First-principles data

polar orthorhombic (Pca21) ZrO2 with La on 6.25% of the cation sites and compensating vacancies on 1.56% of the O sites, (111) epitaxial film, biaxial strain of +2%, alloy modelled by one Zr30La2O63 SQS, spatially uniform switching via a tetragonal structure
functional: r2SCAN+rVV10
remark: the tetragonal structure is distorted
volume per cation site (at the transition state): 35.25 Å³
computed band gap (at the transition state): 3.74 eV